First-principles data

When the reaction CO* → C* + O* on Al-terminated Ni₂Al₃(10-11) is calculated with optB88-vdW//rev-vdW-DF2 (remark: not checked against measurements), the ΔE_rxn (species adsorbed separately) is -2.54 eV. We ran optB88-vdW//rev-vdW-DF2 on HCOOH* dissociation into COOH* + H* on the Rh(211) surface at an acac coverage of 1.7 nm⁻² (1.78 nm² cell, acac: acetylacetonate) (remark: not checked against measurements) and found that its ΔE_rxn (species adsorbed separately) is -0.86 eV. We ran optB88-vdW//rev-vdW-DF2 on MoO₂I₂* dissociation to MoO₂I* + I* at the (111) surface of molybdenum (remark: this method puts whole depositions too far uphill; a bond is so stretched that an adsorbate may be little more than its pieces; a pose with a barely broken bond is lower) and found that its ΔE_rxn (species adsorbed separately) is -0.16 eV. We ran RPBE//rev-vdW-DF2 on the reaction Al(C2H5)3* + ZrCpCl3* → Al(C2H5)3Cl* + ZrCpCl2* on Al-terminated D023-ZrAl3(110) (remark: this method puts whole depositions too far uphill) and found that its ΔE_rxn (species adsorbed separately) is -0.58 eV. We ran optB88-vdW//rev-vdW-DF2 on the surface reaction HCHO* → HCO* + H* over η2-CuAl(001) (Al/Cu termination, b < c < a setting) (remark: not checked against measurements) and found that its ΔE_rxn (species adsorbed separately) is 0.66 eV. We ran rev-vdW-DF2 on the reaction Si3H8* → SiH3SiH2SiH2* + H* on Si-terminated CoSi2(111) precovered with 1.8 PF3 per nm² (1.12 nm² cell) (remark: not checked against measurements) and found that its ΔE_rxn (species adsorbed separately) is -0.80 eV. When CH₃C(CH)OH* dissociation to CH₃C(C)OH* + H* at the (100) surface of iridium is calculated with optB88-vdW//rev-vdW-DF2 (remark: not checked against measurements), the ΔE_rxn (species adsorbed separately) is -0.46 eV. We ran r²SCAN+rVV10//rev-vdW-DF2 on the reaction Hf(N(CH3)2)(NH2)(Cp)* → Hf(NH2)(Cp)* + N(CH3)2* on Hf/N-terminated HfN(100) (remark: this method puts whole depositions too far uphill) and found that its ΔE_rxn (species adsorbed separately) is 0.38 eV. We ran PBE0-D3(BJ) on r²SCAN+rVV10 geometries on the reaction Ge-Se + H2S → Ge-SH + H-Se of one molecule with one Ge-Se bond in a-GeSe₂ (at one Ge–Se–Ge linkage of 81°, 2.38 Å breaking bond selected for a low-energy final state, target Ge bonded to 4 Se, leaving Se to 2 Ge) (remark: the same calculation in r2SCAN+rVV10 missed its lab check on reaction energies; a learned potential made the glass) and found that its overall reaction energy from the free gas molecule and guest-free glass to the product (negative if downhill) is -0.27 eV. We ran rev-vdW-DF2 on the surface reaction Ni(CO)₄(ads) + O(ads) → Ni(CO)₃(ads) + CO₂(ads) on Ni(111) (remark: this method puts whole depositions too far uphill) and found that its ΔE_rxn (species adsorbed separately) is -0.02 eV. We ran ωB97M-V//r²SCAN+rVV10 on the reaction SiH2CH3* + H* → SiH2* + CH4(g) (elimination from an adsorbed fragment; the group's CH3 leaves with the other site's H) at the two atoms of one dimer (Ge-SiH2CH3 and Ge-H) on otherwise hydrogen-covered germanium (001)-(2×1) surface (periodic surface cell, 2.56 nm²) (remark: not checked against measurements) and found that its reaction energy to infinitely separated products (best site among those sampled) is 1.16 eV. We ran rev-vdW-DF2 on the reaction Ni(CH3C(O)CHC(CH2)O)(acac)* → Ni(acac)* + CH3C(O)CHC(CH2)O* on Al-terminated NiAl(100) (acac: acetylacetonate) (remark: this method puts whole depositions too far uphill) and found that its ΔE_rxn (species adsorbed separately) is -1.13 eV. We ran RPBE//r²SCAN+rVV10 on the reaction Cl* + H* → HCl(g) (recombinative desorption) at the two atoms of the upper terrace's last dimer (Si-Cl and Ge-H) on 2×1-reconstructed Si(001) with rebonded SB steps and no spectator adsorbates (periodic surface cell, 4.73 nm²) (remark: not checked against measurements; a bare dimer is flat rather than buckled in some state; a structure isn't fully relaxed; other bonds change too; the steps were kept buckled, though a level form with spins is lower in some methods) and found that its net reaction energy to the desorbed, separated products is 1.79 eV. We ran rev-vdW-DF2 on the reaction RuHF4* + H* → RuF4* + H2* on Al/Ru-terminated RuAl(110) (remark: this method puts whole depositions too far uphill) and found that its ΔE_rxn (species adsorbed separately) is -0.19 eV. When the reaction Al(dmap)(CH3)2* → Al(dmap)(CH3)* + CH3* on Al-terminated θ-CuAl2(001) precovered with 3.3 dmap per nm² (1.83 nm² cell, dmap: 1-dimethylamino-2-propoxide) is calculated with rev-vdW-DF2 (remark: this method puts whole depositions too far uphill), the ΔE_rxn (species adsorbed separately) is 1.33 eV. When the ligand transfer F* + TiCl4 → Cl* + TiFCl3, which hands Cl to a top Al atom (originally bonded to 2 O and 2 F; already with 2 Cl in place of as many F) on fluorine-passivated α-Al₂O₃(0001) with 10.2 fluorine atoms per nm² (1.37 nm^2 surface supercell) is calculated with ωB97M-V//r²SCAN+rVV10 (remark: not checked against measurements; the ligand ends on another atom; the starting surface has a lower form), the overall reaction energy, separated reactants to separated products is -0.07 eV.